First-principles data

formula & symmetry & case & method & remark & result \\
\hline
p(2×1)-O/Mo(110) (0.5 ML, threefold hollow) & - & C atom (bonded to 3 H and Al; one of 2 alike) of intact adsorbed AlMe2(OiPr), adsorption density 0.89 nm⁻² & PBEsol ΔSCF on r2SCAN+rVV10 geometries & its lab check passed, but had no case like this; at best metastable, as a reacted form is lower; the hole is probably overscreened in this small cell & EB(C 1s) (EF = 0, calibrated to one experimental line) 283.43 eV \\
superlattice of alternating rutile TiO2 and GeO2 layers in the (001) orientation & - & stress-free stack of alternating 2- and 1-cation-plane slabs, P21/c, ideal rutile coordinates with b ≥ a, evaluated for one domain at 0 K and constant strain & r2SCAN+rVV10 with PBEsol's Born charges and ε∞ & this method missed its lab check; undoped rutile TiO2 comes out much too soft & isotropic average of the static dielectric tensor 61.7; out-of-plane static relative permittivity 54.0; static εr (E ∥ a) 65.3; zero-frequency dielectric constant for E ∥ b 65.9; static dielectric constant along c 54.0 \\
Hf3P2 & Pnma & r2SCAN structure, axes b < c < a & HSE06 + Boltzmann transport with a constant mean free path & the same calculation in r2SCAN missed its lab check & 1/(e·abs(mean RH)) at 295 K 0.476 ×10²² cm⁻³; Hall-effect mobility at 295 K per nm of carrier mean free path 4.61 cm²/Vs \\
tetragonal Al3 B2 Ru4 & P4/mmm & r²SCAN geometry & GGA-PBEsol & - & G/A (ballistic) across (001) 0.449 ×10¹⁵ S/m²; G/A (ballistic) across (100) 0.269 ×10¹⁵ S/m²; G/A (ballistic) across (110) 0.278 ×10¹⁵ S/m²; G/A (ballistic) across (101) 0.435 ×10¹⁵ S/m²; G/A (ballistic) across (111) 0.422 ×10¹⁵ S/m² \\
second transition state in the aqueous cleavage of the Sn-O bond of Sn(OH)3-OSn(OH)3 (a cluster model of SnO2) by HF2⁻ with NH4⁺ & - & 3 further explicit waters, etchant at 1 mol/L, its parts already together, a path on which the metal first binds the new group; at this point: Sn-F forms and 2 H transfers & B3LYP-D4/C-PCM & - & Sn-O bond distance (bond to the leaving group) 2.128 Å; absolute value of the imaginary frequency 89 1/cm; internuclear distance of the nascent Sn–F bond 2.951 Å; angle θ between the incipient bond and the bond to the leaving group (LG) 84 ° \\
hexagonal Co & P63/mmc & freestanding [10-10]-oriented nanowire, 0.86 nm in diameter,, 24-atom repeat unit & RPBE on rescaled PBEsol geometries & a lower magnetic state may have been missed & maximum atomic magnetic moment 1.93 μ_B; minimum local magnetic moment (negative if antiparallel to the largest) 1.71 μ_B; summed site magnetic moments Σm_i per 24-atom cell 43.30 μ_B \\
PtCl2(CO)2 + SiH2Cl2 → PtH(SiHCl2)Cl2(CO)2 (gas phase, oxidative addition) & - & - & transition-state theory with Eckart tunneling on ωB97M-V//ωB97X-D3(BJ) & this method missed its lab check on rates; may be far slower at low pressure & log₁₀ of the rate coefficient in cm³ molecule⁻¹ s⁻¹ at 100 °C in the high-pressure limit -27.0; log₁₀ of the rate coefficient in cm³ molecule⁻¹ s⁻¹ at 200 °C in the high-pressure limit -24.4; log₁₀ of the rate coefficient in cm³ molecule⁻¹ s⁻¹ at 300 °C in the high-pressure limit -22.7; log₁₀ of the rate coefficient in cm³ molecule⁻¹ s⁻¹ at 400 °C in the high-pressure limit -21.5 \\
a-InGaZnO4 at a low density of 4.75 g/cm³ & - & O atom (neighbours Zn at 1.97 Å (which has 4 O), In at 2.06 Å (4 O), In at 2.10 Å (5 O); 2.63 Å from the defect) at an O vacancy (charge +1; the missing O was bonded to 3 In; nearest metals In at 2.1 Å, In at 2.3 Å, In at 2.5 Å, Ga at 3.2 Å and Zn at 3.6 Å) & HSE06 on r2SCAN geometries & a learned potential made the glass; it may ionize in a larger cell; this form is never the stable one in HSE06 & integrated s spin density within the atom's PAW sphere 0.014 electrons; np↑ − np↓ within the atomic PAW sphere 0.034 electrons \\
Gd-substituted wurtzite AlN (33.3% cation-site substitution) & - & (0001) thin film under -3% biaxial strain, one quasirandom Al32Gd16N48 supercell & r2SCAN+rVV10 & not checked against measurements & vL along c at constant D 7.23 km/s \\
clean W(110) surface & - & tris(dimethylamino)silane adsorbed on a full inhibitor layer of aniline (bound by aniline → C6H6N* + ½ H2; 2.0 per nm²), in-plane cell area 1.48 nm² & transition-state theory on optB88-vdW//r2SCAN+rVV10 & not checked against measurements; its electronic state is in doubt; with estimated vibrations & activation energy for molecular desorption from the Arrhenius equation at 250 °C 0.97 eV; log10 of the rate coefficient for molecular desorption in s⁻¹ at 150 °C 6.8; log10 of the rate coefficient for molecular desorption in s⁻¹ at 250 °C 9.0; log10 of the rate coefficient for molecular desorption in s⁻¹ at 350 °C 10.5 \\
orthorhombic Al1 B1 W1 & Cmcm & (011)-oriented single crystal, current in the (011) plane at 90° to [100], completely diffuse boundary scattering at the surfaces & r2SCAN + a Boltzmann size-effect model & not checked against measurements; its bulk resistivity comes from a calculation that missed its lab check & electrical resistivity as a 5 nm thin film at 295 K 109 μΩ cm; electrical resistivity as a 10 nm thin film at 295 K 82.7 μΩ cm; electrical resistivity as a 20 nm thin film at 295 K 68.6 μΩ cm \\
gas-phase dissociation AlF3(PMe3) → AlF3 + PMe3 & - & - & ωB97M-V//ωB97X-D3(BJ) & not checked against measurements & BDE at 0 K 1.48 eV \\